First-principles data

When the gas-phase reaction MoO2Cl2(CO) → MoO2Cl2 + CO is calculated with PBE0-D3(BJ) (remark: a ligand is only loosely held), the d(Mo-C) to the leaving ligand in the reactant is 3.073 Å, the total Wiberg-Mayer bond order to the leaving ligand is 0.07, the Bader charge of the leaving ligand in the reactant is 0.01 e and the De to unrelaxed fragments is 16 kJ/mol.

We ran PBE0-D3(BJ) on the gas-phase reaction Mo(C2Me2)(CO)5 → Mo(CO)5 + butyne (C2Me2: 2-butyne, butyne: 2-butyne) and found that its d(Mo-C) to the leaving ligand in the reactant is 2.476 Å, its total Wiberg-Mayer bond order to the leaving ligand is 0.41, its Bader charge of the leaving ligand in the reactant is 0.01 e and its De to unrelaxed fragments is 142 kJ/mol.

When the gas-phase reaction Mo(C6H6)(CO)3 → Mo(CO)3 + C6H6 is calculated with PBE0-D3(BJ), the d(Mo-C) to the leaving ligand in the reactant is 2.339 Å, the total Wiberg-Mayer bond order to the leaving ligand is 1.47, the Bader charge of the leaving ligand in the reactant is -0.20 e and the De to unrelaxed fragments is 283 kJ/mol.

We ran PBE0-D3(BJ) on the gas-phase reaction MoPhCl5 → MoCl5 + Ph and found that its d(Mo-C) to the leaving ligand in the reactant is 2.113 Å, its total Wiberg-Mayer bond order to the leaving ligand is 0.85, its reciprocal of the compliance constant of the bond that breaks is 126 N/m, its Bader charge of the leaving ligand in the reactant is -0.06 e and its De to unrelaxed fragments is 185 kJ/mol.

We ran PBE0-D3(BJ) on the gas-phase reaction Mo(O)Et4 → Mo(O)Et3 + Et and found that its d(Mo-C) to the leaving ligand in the reactant is 2.193 Å, its total Wiberg-Mayer bond order to the leaving ligand is 0.73, its reciprocal of the compliance constant of the bond that breaks is 180 N/m, its Bader charge of the leaving ligand in the reactant is -0.32 e and its De to unrelaxed fragments is 254 kJ/mol.